Calculated properties

Within transition-state theory on HSE06-D3(BJ)//r2SCAN+rVV10, the etch step (*Ge)(*GeF)2GeF + NH3(g) → (*Ge)(*GeF)2Ge(NH2) + HF(g) (NH3 replacing F) on F-terminated Ge(110) with one F per top-layer Ge atom (surface unit cell of 1.36 nm²) (remark: r2SCAN+rVV10 missed its lab check on barriers; the products lie above the transition state) is found to have a log10 of the rate per empty site in s⁻¹ for gas-phase reactant at 1 Torr crossing the barrier at 250 °C of 4.0, a log10 of the rate per empty site in s⁻¹ for gas-phase reactant at 1 Torr crossing the barrier at 600 °C of 3.1, a log10 of the rate constant (s⁻¹) from the adsorbed state at 25 °C of 2.8, a log10 of the rate constant (s⁻¹) from the adsorbed state at 250 °C of 6.7 and a log10 of the rate constant (s⁻¹) from the adsorbed state at 600 °C of 8.7.
gaseous W(CO)5(NMe3) (name: pentacarbonyl(trimethylamine)tungsten) was studied in G0W0@ωB97X-D3(BJ)//ωB97X-D3(BJ) (remark: not checked against measurements), where its binding energy of occupied level 1, counted from the highest, with levels of like energy grouped equals 7.3 eV, its binding energy of occupied level 2, counted from the highest, with levels of like energy grouped equals 7.8 eV, its binding energy of occupied level 3, counted from the highest, with levels of like energy grouped equals 11.1 eV, its binding energy of occupied level 4, counted from the highest, with levels of like energy grouped equals 13.5 eV, its binding energy of occupied level 5, counted from the highest, with levels of like energy grouped equals 13.7 eV and its binding energy of occupied level 6, counted from the highest, with levels of like energy grouped equals 13.8 eV.
The etch step (*NH)2(*O)SiF + HF(g) + HF(g) → (*NH)2SiF2 + *OH + HF(g) (HF breaking the Si-O back bond, with a second HF as the proton's relay; NH in place of two of the site's O neighbours) on α-cristobalite SiO2(101) with 4.9 single silanols per nm² (1.63 nm² cell) was studied in rev-vdW-DF2//r2SCAN+rVV10 (remark: not checked against measurements), where its energy of co-adsorption of both molecules prior to reaction (exothermic negative) equals -1.34 eV, its net energy change from isolated reactants to isolated products equals 0.03 eV, its energy of reaction for the most favourable site examined, with reactants and products at infinite separation equals -0.17 eV and its ΔE_rxn from isolated reactants to adsorbed products (before desorption) equals -0.46 eV.
the elementary step HCN* → CH* + N* on the Al/Cu-terminated θ-CuAl2(101) surface was studied in harmonic transition-state theory on optB88-vdW//rev-vdW-DF2 (remark: the same calculation in rev-vdW-DF2 missed its lab check on barriers; the surface itself rearranges), where its log10(kf/s⁻¹) at 200 °C equals 4.4, its log10(kf/s⁻¹) at 300 °C equals 5.9, its log10(kf/s⁻¹) at 400 °C equals 7.0, its common logarithm of the rate constant of the back reaction in s⁻¹ per site, at 300 °C and unit coverages equals 0.0 and its log10 of the reaction probability per gas-surface collision at 300 °C equals 0.0.
One Ne atom in amorphous InGaZnO4 (at one cell's bottleneck, in a ring of 2 Ga, 3 In, 1 Zn and 6 O atoms, centred 1.75 Å from the nearest atom of the undisturbed glass, closest contact Ne to O 2.27 Å) was studied in PBE0-D3(BJ) on r2SCAN+rVV10 geometries (remark: not checked against measurements; a learned potential made the glass; bonds of the glass change; a lower path may be missing), where its permeation barrier (highest point on the lowest-barrier path through the glass, relative to the free gas) equals 2.82 eV and its migration barrier from the lowest-energy site to the highest saddle point on the most favorable path through the glass equals 2.05 eV.
Within PBEsol, cubic Ni3Al in Pm-3m (L1₂, sheared along [-1-12] on (111), normal and other shear stresses relaxed) is found to have a shear force per unit deformed area at 1.4% shear strain of 0.97 GPa, a shear force per unit deformed area at 3.5% shear strain of 2.53 GPa, a shear force per unit deformed area at 7% shear strain of 5.34 GPa, a shear force per unit deformed area at 10.5% shear strain of 8.43 GPa and a shear force per unit deformed area at 14% shear strain of 11.4 GPa.
initially bare Si-Co-Si-trilayer-terminated CoSi2(111) after adsorption of 0.9 I per nm² (surface unit cell of 1.10 nm²) was studied in r2SCAN+rVV10, where its mean Bader atomic charge of added I coordinated to 1 Co and 1 Si equals -0.29 e, its mean d(I–Co) for added I coordinated to 1 Co and 1 Si equals 2.644 Å and its ⟨d_I–Si⟩ for added I with 1 Co and 1 Si neighbors equals 2.638 Å.
SiCl3N(CH3)2* → SiCl2N(CH3)2* + Cl* on Si/Ti-terminated Ti5Si3(0001) was studied in rev-vdW-DF2 (remark: this method missed its lab check; the program warned about an electronic state; the saddle is mainly another motion than the bond's breaking), where its Ea from the adsorbed reactant equals 0.05 eV and its apparent activation barrier, referenced to the gas-phase reactant equals -1.06 eV.
Within r2SCAN, a substitutional bismuth impurity in hexagonal Re in P6_3/mmc (remark: not checked against measurements) is found to have a solution energy of Bi relative to bulk Bi of 3.16 eV.
Indium replacing lanthanum in A-La2O3 was studied in r2SCAN with HSE06 band edges (remark: such peaks were too low in GaN), where its vertical emission energy for radiative hole capture by the -2 state equals 2.26 eV.
Within r2SCAN molecular dynamics, the recoil ejection of Zr from the surface of monoclinic ZrO2(-111), initially bare, with O replaced by 2 Cl at 3.0 per nm² (outward normal kick of 20.5 eV, Zr site with 4 Zr-O and 2 Zr-Cl bonds to the surface, 2.35 Å down from the uppermost atom, 1.33 nm² surface cell at 0 K, one trajectory) (remark: may be off, as the trajectory didn't conserve energy well) is found to have a ZrCl2O exit angle relative to the normal as it clears the surface of 53 degrees, a parallel kinetic energy E∥ of ZrCl2O on clearing the surface of 1.27 eV, a rotational and vibrational kinetic energy of ZrCl2O on leaving the surface of 1.38 eV, a slab kinetic energy as ZrCl2O clears the surface of 3.46 eV and a maximum slab-atom displacement d_max as the ZrCl2O clears the surface of 0.86 Å.
An O atom (bonded to 2 Ga and 1 Zn; 2.40 Å from the defect) at an O vacancy (charge +2; the missing O was bonded to 3 Ga; nearest metals Ga at 2.0 Å, Ga at 2.1 Å, Ga at 2.7 Å, Ga at 2.7 Å and Zn at 3.2 Å) in amorphous gallium-zinc oxide (5:1 Ga:Zn) was studied in r2SCAN (remark: such values missed their lab check; a learned potential made the glass), where its ¹⁷O quadrupolar coupling constant C_Q equals 6.04 MHz and its quadrupolar asymmetry parameter ηQ equals 0.34.
An O atom (bonded to C; O-C 1.18 Å; one of 4 alike) of intact adsorbed dicobalt hexacarbonyl tert-butylacetylene on bare Ir(111) surface (at a coverage of 0.63/nm²) was studied in r2SCAN ΔSCF on r2SCAN+rVV10 geometries (remark: its lab check passed, but had no case like this; partly dissociated, with a bond stretched by over 18%; at best metastable, as a reacted form is lower), where its O 1s BE (vs. EF, one-point calibration to experiment) equals 530.94 eV.
Within B3LYP-D4/C-PCM with no outer waters, aqueous [Cu(C6H5O3)(H2O)4]⁺ (octahedral, doublet, ligand bound by 1 carbonyl O and 1 phenolic O; ligand, in any protonation state: maltolate) is found to have a maximum harmonic frequency ω_max of 3845 cm⁻¹.
A Zn atom (bonded to 4 O; 3.87 Å from the defect) (the lower in shift of 2 such) at interstitial H (charge +1; as a hydroxyl; nearest metals Zn at 2.4 Å, Zn at 2.4 Å, Zn at 2.6 Å, Zn at 2.6 Å and In at 2.7 Å) in amorphous In-Zn oxide (In:Zn = 1:5) was studied in r2SCAN (remark: not checked against measurements; a learned potential made the glass; without the cell's charged background, about 0.2 eV higher per unit of positive charge; with the core hole its sign may differ), where its initial-state Zn 1s core-level shift (CLS) from the mean Zn binding energy in the defect-free film equals -0.29 eV and its initial-state Zn 1s core-level binding energy shift relative to the same atom in the defect-free structure equals 0.04 eV.
Within r2SCAN, titanium interstitial in amorphous HfAl2O5 (charge q = +4, average of all cells) (remark: a learned potential made the glass) is found to have a Bader charge on the titanium (Ti) atom before migration of 2.29 e, a M_tot (initial state of migration) of 0.0 μB, a nearest-neighbor distance of Ti in the initial state of migration of 1.79 Å and an elastic strain energy of the glass network at the start of migration of 8.21 eV.
Within CCSD(T)//ωB97X-D3(BJ), the gas-phase ligand exchange TiCpCl3 + Al(CH3)3 → Ti(CH3)Cl3 + Al(CH3)2Cp (remark: not checked against measurements) is found to have an enthalpy of reaction at 298 K of 114.9 kJ mol⁻¹.
An O atom (bonded to 2 In, 1 Ga and 1 Zn; 3.02 Å from the defect) at interstitial H (charge -1; as a hydroxyl; nearest metals Zn at 2.5 Å, Zn at 2.5 Å, In at 2.7 Å, Ga at 2.7 Å and Zn at 3.2 Å) in amorphous oxide with a metal composition of In:Ga:Zn = 2:1:3 was studied in r2SCAN (remark: such values missed their lab check; a learned potential made the glass; it may ionize in a larger cell; metals trap two of the electrons, and in HSE06 such forms are almost never as stable as charge +1), where its ¹⁷O quadrupolar coupling constant C_Q equals 2.95 MHz and its quadrupolar asymmetry parameter ηQ equals 0.55.
orthorhombic Ta3B4 in Immm was studied in RPBE + Boltzmann transport (remark: the same calculation in r2SCAN missed its lab check), where its a-axis phonon-limited resistivity at 295 K equals 8.33 μΩ-cm, its ρph along the b axis at 295 K equals 10.9 μΩ-cm, its c-axis phonon-limited resistivity at 295 K equals 12.1 μΩ-cm and its phonon-limited electrical resistivity at 295 K, averaged over directions equals 10.2 μΩ-cm.
An O atom (bonded to 3 In and 1 Ga at 1.86 to 2.32 Å) in amorphous indium-gallium oxide (2:1 In:Ga) (pristine structure from quench run 8) was studied in LAK on r2SCAN geometries (remark: such values missed their lab check; a learned potential made the glass), where its ¹⁷O quadrupolar coupling constant C_Q equals -3.40 MHz.
A carbon vacancy complexed with oxygen replacing carbon in 4H-SiC in P6_3mc (hk configuration on C sites, total magnetic moment 1 μ_B for q = +1 and 0 μ_B for q = 0) was studied in DD-r2SCAN (remark: such values missed their lab check), where its vertical emission energy for radiative electron capture at charge state +1 equals 1.09 eV, its vertical photoionization energy for electron emission from charge state 0 equals 2.16 eV, its vertical PL energy, valence band hole captured by the defect at q = 0 equals 1.35 eV and its vertical optical ionization energy, hole to the valence band, initial charge state +1 equals 2.41 eV.
An O atom (bonded to 3 In and 1 Zn; 3.50 Å from the defect) at interstitial H (charge -1; as a hydroxyl; nearest metals Ga at 2.5 Å, In at 2.7 Å, In at 2.9 Å, In at 2.9 Å and In at 2.9 Å) in amorphous oxide with a metal composition of In:Ga:Zn = 10:1:1 was studied in HSE06 on r2SCAN geometries (remark: such values missed their lab check; a learned potential made the glass; metals trap two of the electrons, and in HSE06 such forms are almost never as stable as charge +1), where its ¹⁷O quadrupolar coupling constant C_Q equals 2.02 MHz.
the H-transfer step from adsorbed PtHF5 to the Pt(111) surface, PtHF5* → PtF5* + H* was studied in RPBE//rev-vdW-DF2 (remark: this method puts whole depositions too far uphill), where its reaction energy E_rxn, non-interacting separate adsorbates equals 0.12 eV.
Within rev-vdW-DF2 on r2SCAN+rVV10 geometries, one N2 molecule in vitreous GeSe2 (bottleneck geometry for a single cell: centre to nearest atom of the empty glass 2.02 Å, shortest guest–glass separation N···Se 3.01 Å) (remark: not checked against measurements; a learned potential made the glass) is found to have a permeation barrier (highest point on the lowest-barrier path through the glass, relative to the free gas) of 0.70 eV and a migration barrier from the lowest-energy site to the highest saddle point on the most favorable path through the glass of 0.83 eV.
An interstitial hydrogen atom complexed with zinc replacing aluminum in AlN (M_tot = 1 μ_B at q = +1, M_tot = 0 μ_B at q = 0) was studied in DD-r2SCAN (remark: such barriers missed their lab check, and real ones can be far lower), where its classical thermal barrier for hole capture from the 1D configuration-coordinate model, starting charge state 0 equals 0.00 eV and its nonradiative hole capture barrier in the Marcus approximation, charge state 0 before capture equals 0.01 eV.
Ta54Si36N10 in amorphous form (melt-quench model) was studied in PBEsol (remark: a learned potential made the glass), where its typical N–N nearest-neighbor distance equals 3.16 Å, its typical N-to-nearest-Si distance equals 2.98 Å, its typical N-to-nearest-Ta distance equals 2.06 Å, its typical Si–Si nearest-neighbor distance equals 2.50 Å, its typical Si-to-nearest-Ta distance equals 2.56 Å and its typical Ta–Ta nearest-neighbor distance equals 2.82 Å.
Within HSE06 on r2SCAN geometries, an O atom (bonded to 2 Ga and 1 Zn; 2.84 Å from the defect) at interstitial H (charge -1; as a hydroxyl; nearest metals Ga at 2.4 Å, Zn at 2.5 Å, Zn at 2.5 Å, Ga at 2.8 Å and Ga at 3.0 Å) in amorphous gallium-zinc oxide (1:1 Ga:Zn) (remark: such values missed their lab check; a learned potential made the glass; metals trap two of the electrons) is found to have a ¹⁷O quadrupolar coupling constant C_Q of 5.26 MHz.
Within DD-r2SCAN, a substitutional platinum impurity in cubic diamond (C) (M_tot = 1 μ_B at q = +1, M_tot = 0 μ_B at q = 0) (remark: the spin is unsure; a lower electronic state was found; such values missed their lab check) is found to have a vertical emission energy for radiative electron capture at charge state +1 of 2.61 eV, a vertical photoionization energy for electron emission from charge state 0 of 3.31 eV, a vertical PL energy, valence band hole captured by the defect at q = 0 of 2.28 eV and a vertical optical ionization energy, hole to the valence band, initial charge state +1 of 2.97 eV.
Within HSE06 ΔSCF on r2SCAN+rVV10 geometries, an Al atom (bonded to 3 N, and to O of the surface) of intact adsorbed Al(NMe2)3 on hydroxylated (0001) surface of α-Al2O3 with a bridging OH density of 15.3 nm⁻² (at a coverage of 0.73/nm²) (remark: its lab check passed, but had no case like this; its calibration, in a metal, may not carry over) is found to have an Al 2p3/2 core-level binding energy (CLBE, from the surface's pre-adsorption vacuum level, aligned to one measured peak) of 77.34 eV.
gaseous Al(C9H16NO2)3 (C9H16NO2 has SMILES CCOCCN=C(C)C=C(C)[O-]) (from the crystal with space group P21/c, 4 formula units per primitive cell, hypothetical packing copied from the Ga analogue) was studied in rev-vdW-DF2, where its molecular dipole moment equals 2.63 D, its average Al–O bond length equals 1.882 Å and its average Al–N bond length equals 2.049 Å.
Within HSE06, an As vacancy with added 2 H near the interface of Al2O3 on As-terminated In0.5Ga0.5As(001) (1.1 Å into the In0.5Ga0.5As from interface 1, the upper As-terminated (001) face of In0.5Ga0.5As against Al2O3) (remark: one site in one model; the passivant doesn't stay bonded at the defect; its depth differs with its charge) is found to have a net magnetic moment (spin only) in charge state +5 of 0.00 μB.
Within harmonic transition-state theory on r2SCAN+rVV10//rev-vdW-DF2, the reaction Si3H8* → SiH3SiH2* + SiH3* on Ni/Si-terminated NiSi(111) precovered with 6.9 Cl per nm² (1.16 nm² surface supercell) (remark: the same calculation in rev-vdW-DF2 missed its lab check on clean surfaces' barriers) is found to have a common logarithm of the rate constant of the back reaction in s⁻¹ per site, at 300 °C and unit coverages of -13.2 and a log10(reaction probability per collision from the gas) at 300 °C, site blocking by the layer ignored of -19.2.